Simulation summary

F-43m AlAs host with carbon incorporated at 3.12% of the aluminum lattice positions (6.8×10²⁰ cm⁻³), periodically doped with neutral impurities, r2SCAN cell parameters from before doping, excluding SOC; LAK on r²SCAN geometries (remark: not checked against measurements); computed average energy above E_v of the dopant-induced gap band in the majority-spin channel: 1.29 eV; computed lowest energy of the dopant-induced majority-spin band in the gap, referenced to the top of the valence band: 0.95 eV; computed energy above E_v of the top of the majority-spin impurity band in the band gap: 1.38 eV; degree of filling of the spin-majority impurity band in the forbidden gap: 97 %; C character of the majority-spin in-gap impurity band: 23 %; percentage of the dopant-induced majority-spin band in the gap residing on the atoms next to carbon: 42 %